First-principles data

[r2SCAN] Si0.5Ge0.5(100)-p(2×2) (clean, buckled dimers), one impact of a neutral 25 eV Ar atom, incident along the normal, aimed at a point 0.1 Å from the middle of the widest gap between the top atoms, on a line that passes 0.51 Å from Ge 2.9 Å below the top and 1.52 Å from Ge 4.3 Å below the top, slab at 0 K (remark: not checked against measurements; one trajectory, not a mean; too near zero to tell its sign): lasting change in total energy on going from the undisturbed target and free incident particle to the relaxed target plus any departed particles at rest = 0.01 eV